{"formula": "ordered In0.75Al0.25As", "sg": "No. 215", "case": "substitutional niobium on the aluminum site, alloy with an ordered atomic arrangement", "xc": "DFT-HSE06", "shortest Nb–As separation, defect charge +2 [Å]": 2.48, "Δr(Nb) from the lattice site, q = +2 [Å]": 0.01}